Simulation summary

methyl-functionalized amorphous SiO₂ (model of SiOCH) with 2.8 Si-CH₃/nm² and 1.4 OH/nm², benzoic acid adsorbed, 1.45 nm² cell by r²SCAN+rVV10 (remark: one patch of a glass that a learned potential made; the slab may have a lower form) → Δμz of the cell on adsorption, with z along the outward normal and positive meaning positive end outward 0.15 e Å, ΔE_ZPE of adsorption 0.05 eV, ΔS_ads^harm at 250 °C, 1 bar -190 J/(mol K)
hydroxylated monoclinic ZrO₂(1̄11) facet bearing 4.5 bridging OH groups per square nanometer, tetrakis(ethylmethylamido)hafnium adsorbed, 1.33 nm² cell by r²SCAN+rVV10 (remark: includes a rearrangement of the surface) → Δμz of the cell on adsorption, with z along the outward normal and positive meaning positive end outward 0.18 e Å, ΔE_ZPE of adsorption 0.22 eV, ΔS_ads^harm at 250 °C, 1 bar -324 J/(mol K)
pristine Mo(110), methanesulfonic acid adsorbed, 1.12 nm² cell by r²SCAN+rVV10 (remark: a lower, reacted state exists) → Δμz of the cell on adsorption, with z along the outward normal and positive meaning positive end outward 0.88 e Å, work-function shift on adsorption -1.44 eV, ΔE_ZPE of adsorption -0.05 eV, ΔS_ads^harm at 250 °C, 1 bar -175 J/(mol K)
amorphous Si2N2O with 1.7 NH2, 3.4 OH and 3.4 NH per nm², SiCl4 adsorbed, 1.18 nm² cell by r²SCAN+rVV10 (remark: one patch of a glass that a learned potential made; the slab has a lower form) → Δμz of the cell on adsorption, with z along the outward normal and positive meaning positive end outward 0.02 e Å, ΔE_ZPE of adsorption 0.01 eV, ΔS_ads^harm at 250 °C, 1 bar -146 J/(mol K)
β-Si3N4(0001) with 6.0 OH and 6.0 NH per nm², pyridine adsorbed, 1.50 nm² cell by r²SCAN+rVV10 (remark: the slab has a lower form) → Δμz of the cell on adsorption, with z along the outward normal and positive meaning positive end outward 0.71 e Å, ΔE_ZPE of adsorption 0.02 eV, ΔS_ads^harm at 250 °C, 1 bar -157 J/(mol K)
bare Ru(0001), triethylaluminium adsorbed, 1.01 nm² cell by r²SCAN+rVV10 → Δμz of the cell on adsorption, with z along the outward normal and positive meaning positive end outward 0.57 e Å, work-function shift on adsorption -1.06 eV, ΔE_ZPE of adsorption -0.04 eV, ΔS_ads^harm at 250 °C, 1 bar -218 J/(mol K)
Cu₂O(100) with bridging OH at an areal density of 5.6/nm², standing in for copper's native oxide, bis(cyclopentadienyl)dihydridomolybdenum adsorbed, 1.43 nm² cell by r²SCAN+rVV10 → Δμz of the cell on adsorption, with z along the outward normal and positive meaning positive end outward 0.45 e Å, ΔE_ZPE of adsorption 0.02 eV, ΔS_ads^harm at 250 °C, 1 bar -176 J/(mol K)
Si(100)-(2×1), with one H on each dimer atom, AsH3 adsorbed, 1.18 nm² cell by r²SCAN+rVV10 → Δμz of the cell on adsorption, with z along the outward normal and positive meaning positive end outward 0.03 e Å, ΔE_ZPE of adsorption 0.03 eV, ΔS_ads^harm at 250 °C, 1 bar -120 J/(mol K)
amorphous WO₃ with 4.1 OH/nm² (model of the native oxide on W), butylphosphonic acid adsorbed, 1.46 nm² cell by r²SCAN+rVV10 (remark: one patch of a glass that a learned potential made) → Δμz of the cell on adsorption, with z along the outward normal and positive meaning positive end outward 0.56 e Å, ΔE_ZPE of adsorption 0.00 eV, ΔS_ads^harm at 250 °C, 1 bar -226 J/(mol K)
amorphous MoO₃ with 4.1 × 10¹⁴ OH/cm² (model of Mo native oxide), (dimethylamino)trimethylsilane adsorbed, 1.46 nm² cell by r²SCAN+rVV10 (remark: a lower, reacted state exists; an electron probably moves on adsorption; one patch of a glass that a learned potential made; the adsorbed molecule is an ion) → Δμz of the cell on adsorption, with z along the outward normal and positive meaning positive end outward 0.77 e Å, ΔE_ZPE of adsorption 0.03 eV, ΔS_ads^harm at 250 °C, 1 bar -182 J/(mol K)
clean TiN (100) facet, pentakis(dimethylamido)tantalum adsorbed, 1.16 nm² cell by r²SCAN+rVV10 (remark: crowded by its periodic images) → Δμz of the cell on adsorption, with z along the outward normal and positive meaning positive end outward 0.11 e Å, work-function shift on adsorption -0.21 eV, ΔE_ZPE of adsorption 0.15 eV, ΔS_ads^harm at 250 °C, 1 bar -304 J/(mol K)
a-Al₂O₃ slab with 7.2 surface OH per nm², CF3COOH adsorbed, 1.11 nm² cell by r²SCAN+rVV10 (remark: one patch of a glass that a learned potential made; the slab has a lower form) → Δμz of the cell on adsorption, with z along the outward normal and positive meaning positive end outward 0.06 e Å, ΔE_ZPE of adsorption -0.01 eV, ΔS_ads^harm at 250 °C, 1 bar -195 J/(mol K)
AlN(0001) surface terminated by NH₂ on three quarters of the top Al and by NH₃ on the remaining quarter, acetylacetone (enol) adsorbed, 1.00 nm² cell by r²SCAN+rVV10 (remark: the polar slab has an unscreened field) → Δμz of the cell on adsorption, with z along the outward normal and positive meaning positive end outward 0.03 e Å, ΔE_ZPE of adsorption 0.01 eV, ΔS_ads^harm at 250 °C, 1 bar -166 J/(mol K)
pristine Cu(111), (cyclopentadienyl)trimethoxohafnium adsorbed, 0.88 nm² cell by r²SCAN+rVV10 → Δμz of the cell on adsorption, with z along the outward normal and positive meaning positive end outward 0.59 e Å, work-function shift on adsorption -1.21 eV, ΔE_ZPE of adsorption 0.01 eV, ΔS_ads^harm at 250 °C, 1 bar -235 J/(mol K)
a-HfO₂ slab with 6.7 surface OH per nm², Mo(CO)6 adsorbed, 1.19 nm² cell by r²SCAN+rVV10 (remark: one patch of a glass that a learned potential made) → Δμz of the cell on adsorption, with z along the outward normal and positive meaning positive end outward 0.02 e Å, ΔE_ZPE of adsorption 0.02 eV, ΔS_ads^harm at 250 °C, 1 bar -171 J/(mol K)
bare W(110), NH3 adsorbed on a full inhibitor layer of (dimethylamino)trimethylsilane (bound by SiMe3(NMe2) → SiC5H14N* + ½ H2; 2.0 per nm²), 1.48 nm² cell by r²SCAN+rVV10 (remark: includes a rearrangement of the surface) → Δμz of the cell on adsorption, with z along the outward normal and positive meaning positive end outward 0.06 e Å, work-function shift on adsorption -0.07 eV, ΔE_ZPE of adsorption 0.10 eV, ΔS_ads^harm at 250 °C, 1 bar -150 J/(mol K)